First-principles data

According to DFT-r2SCAN, InGaN2 (indium gallium nitride) (I-42d) has a highest longitudinal piezoelectric constant e of 0.62 C/m2, a piezoelectric coefficient d_33 maximized over crystal orientation of 2.7 pC/N, a maximum piezoelectric strain constant in shear of 5.2 pC/N, a hydrostatic charge coefficient d_h (absolute value) of 0.0 pC/N, a largest longitudinal piezoelectric voltage constant of 24.7 mV m/N and a maximum piezoelectric coupling k² for the thickness mode of 1.1 %.
At the r2SCAN+rVV10 and r2SCAN level, ε-GaTe shows a highest longitudinal piezoelectric constant e of 0.11 C/m2, a piezoelectric coefficient d_33 maximized over crystal orientation of 1.9 pC/N, a maximum piezoelectric strain constant in shear of 3.9 pC/N, a hydrostatic charge coefficient d_h (absolute value) of 0.0 pC/N, a largest longitudinal piezoelectric voltage constant of 18.5 mV m/N and a maximum piezoelectric coupling k² for the thickness mode of 0.2 %.
According to DFT-r2SCAN, BiScO3 (bismuth scandium oxide) (R3m) has a highest longitudinal piezoelectric constant e of 2.23 C/m2, a piezoelectric coefficient d_33 maximized over crystal orientation of 31.2 pC/N, a maximum piezoelectric strain constant in shear of 64.3 pC/N, a hydrostatic charge coefficient d_h (absolute value) of 13.3 pC/N, a largest longitudinal piezoelectric voltage constant of 151 mV m/N and a maximum piezoelectric coupling k² for the thickness mode of 23.5 %.
According to r2SCAN+U and HSE06, SrLaMo2O8 (I-4) has a highest longitudinal piezoelectric constant e of 0.10 C/m2, a piezoelectric coefficient d_33 maximized over crystal orientation of 2.6 pC/N, a maximum piezoelectric strain constant in shear of 15.1 pC/N, a hydrostatic charge coefficient d_h (absolute value) of 0.0 pC/N, a largest longitudinal piezoelectric voltage constant of 21.4 mV m/N and a maximum piezoelectric coupling k² for the thickness mode of 0.0 %.
At the DFT-r2SCAN level, CuDy3SiSe7 (P63) shows a highest longitudinal piezoelectric constant e of 1.57 C/m2, a piezoelectric coefficient d_33 maximized over crystal orientation of 49.8 pC/N, a maximum piezoelectric strain constant in shear of 54.3 pC/N, a hydrostatic charge coefficient d_h (absolute value) of 13.5 pC/N, a largest longitudinal piezoelectric voltage constant of 205 mV m/N and a maximum piezoelectric coupling k² for the thickness mode of 19.8 %.
At the DFT-r2SCAN level, Cu2InAlS4 (copper indium aluminum sulfide) (I-42m) shows a highest longitudinal piezoelectric constant e of 0.25 C/m2, a piezoelectric coefficient d_33 maximized over crystal orientation of 2.9 pC/N, a maximum piezoelectric strain constant in shear of 6.2 pC/N, a hydrostatic charge coefficient d_h (absolute value) of 0.0 pC/N, a largest longitudinal piezoelectric voltage constant of 34.1 mV m/N and a maximum piezoelectric coupling k² for the thickness mode of 0.5 %.
At the r2SCAN+rVV10 and r2SCAN level, TeS2 (C2) shows a highest longitudinal piezoelectric constant e of 1.46 C/m2, a piezoelectric coefficient d_33 maximized over crystal orientation of 116 pC/N, a maximum piezoelectric strain constant in shear of 157 pC/N, a hydrostatic charge coefficient d_h (absolute value) of 37.1 pC/N, a largest longitudinal piezoelectric voltage constant of 426 mV m/N and a maximum piezoelectric coupling k² for the thickness mode of 47.1 %.
At the DFT-r2SCAN level, Mg2VN3 (magnesium vanadium nitride) (Cmc21) shows a highest longitudinal piezoelectric constant e of 1.72 C/m2, a piezoelectric coefficient d_33 maximized over crystal orientation of 33.2 pC/N, a maximum piezoelectric strain constant in shear of 36.5 pC/N, a hydrostatic charge coefficient d_h (absolute value) of 8.5 pC/N, a largest longitudinal piezoelectric voltage constant of 167 mV m/N and a maximum piezoelectric coupling k² for the thickness mode of 14.6 %.